When a Be atom occupying a Mg lattice site in rutile magnesium difluoride in P42/mnm is calculated with DD-RSH-CAM, the emission linewidth at 300 K for electron capture by the +1 charge state is 0.97 eV. When Ir on Si's site in HfSiO4 in I41/amd is calculated with DD-RSH-CAM, the FWHM at 300 K of the luminescence from hole capture by a centre of charge -1 is 0.68 eV. We ran DD-RSH-CAM on a Re atom occupying a Ti lattice site in rutile titanium(IV) oxide in P42/mnm and found that its FWHM at 300 K of the luminescence from hole capture by a centre of charge +2 is 0.72 eV. We ran DD-RSH-CAM on Ru on In's site in InAl3As4 in P-43m (an ordered alloy) and found that its FWHM at 300 K of the luminescence from hole capture by a centre of charge -1 is 0.27 eV. We ran DD-RSH-CAM on a Ru atom occupying a Zn lattice site in ordered ZnSe0.25S0.75 in P-43m (ordered alloy) and found that its FWHM at 300 K of the luminescence from hole capture by a centre of charge -1 is 0.27 eV. We ran DD-RSH-CAM on Au on Ga's site in luzonite Ga3AlAs4 in P-43m (an ordered alloy) and found that its emission linewidth at 300 K for electron capture by the -1 charge state is 0.23 eV. When a Be atom occupying a Ge lattice site in rutile germanium(IV) oxide in P42/mnm is calculated with HSE06 (remark: a charge may not be stable), the emission linewidth at 300 K for electron capture by the -1 charge state is 0.78 eV. When a Sn atom occupying an As lattice site in ordered AlSb0.5As0.5 in P-4m2 (ordered alloy) is calculated with HSE06 (remark: not checked against measurements), the emission linewidth at 300 K for electron capture by the 0 charge state is 0.28 eV. We ran HSE06 on a Hf atom occupying a Mg lattice site in ordered Mg0.75Cd0.25Te in P-43m (ordered alloy) and found that its FWHM at 300 K of the luminescence from hole capture by a centre of charge +1 is 0.29 eV. We ran HSE06 on Cr on Cd's site in zinc-blende CdTe in F-43m (remark: this method missed its lab check on levels) and found that its FWHM at 300 K of the luminescence from hole capture by a centre of charge -1 is 0.21 eV. We ran DD-RSH-CAM on a K atom occupying an Al lattice site in ordered Ga0.875Al0.125As in F-43m (ordered alloy) (remark: may be too deep; a charge may not be stable) and found that its emission linewidth at 300 K for electron capture by the -1 charge state is 0.35 eV. When Fe on Zn's site in MgZn3Se4 in P-43m (an ordered alloy) is calculated with HSE06 (remark: this method missed its lab check on levels), the emission linewidth at 300 K for electron capture by the +1 charge state is 0.31 eV. When a Ni atom occupying a Si lattice site in zircon-type ZrSiO4 is calculated with DD-RSH-CAM (remark: this method missed its lab check on levels), the FWHM at 300 K of the luminescence from hole capture by a centre of charge -2 is 0.79 eV. We ran DD-RSH-CAM on a Mn atom occupying a Hf lattice site in ordered Hf0.5Zr0.5O2 in P21 (ordered alloy) (remark: this method missed its lab check on levels) and found that its emission linewidth at 300 K for electron capture by the -1 charge state is 0.88 eV. We ran DD-RSH-CAM on a Fe atom occupying a Si lattice site in silicon carbodiimide nitride in Aea2 (remark: this method missed its lab check on levels) and found that its FWHM at 300 K of the luminescence from hole capture by a centre of charge -2 is 0.75 eV. We ran DD-RSH-CAM on interstitial Mo in MgZnSe2 in P-4m2 (an ordered alloy) (remark: a lower state may be missing; this method missed its lab check on levels) and found that its FWHM at 300 K of the luminescence from hole capture by a centre of charge +1 is 0.32 eV. We ran DD-RSH-CAM on a Zr atom occupying an In lattice site in ordered In0.5Al0.5P in P-4m2 (remark: a lower state may be missing; this method missed its lab check on levels) and found that its FWHM at 300 K of the luminescence from hole capture by a centre of charge 0 is 0.24 eV. We ran HSE06 on a Cd atom occupying an Al lattice site in ordered AlSb0.125As0.875 in F-43m (ordered alloy, 16e, local environment 3As+1Sb, average bond 2.49 Å) (remark: not checked against measurements) and found that its emission linewidth at 300 K for electron capture by the 0 charge state is 0.25 eV. When Cd on Ce's site in ceria (CeO2) in Fm-3m is calculated with HSE06, the emission linewidth at 300 K for electron capture by the +1 charge state is 0.78 eV. When Ni in an interstitial position in orthorhombic diantimony triselenide is calculated with HSE06 (remark: a lower state may be missing; this method missed its lab check on levels), the FWHM at 300 K of the luminescence from hole capture by a centre of charge 0 is 0.33 eV. We ran DD-RSH-CAM on a Mo atom occupying an In lattice site in ordered In0.25Al0.75P in P-43m (ordered alloy) and found that its FWHM at 300 K of the luminescence from hole capture by a centre of charge 0 is 0.29 eV. We ran DD-RSH-CAM on a Re atom occupying a Ti lattice site in ordered PbZr0.5Ti0.5O3 in R3m (remark: a charge may not be stable) and found that its emission linewidth at 300 K for electron capture by the +1 charge state is 0.68 eV. We ran HSE06 on Ba on Al's site in Ga3AlP4 in P-43m (an ordered alloy) (remark: not checked against measurements) and found that its emission linewidth at 300 K for electron capture by the 0 charge state is 0.30 eV. When a vanadium atom occupying a Cd lattice site in wurtzite cadmium monosulfide in P63mc is calculated with HSE06 (remark: this method missed its lab check on levels), the FWHM at 300 K of the luminescence from hole capture by a centre of charge 0 is 0.41 eV.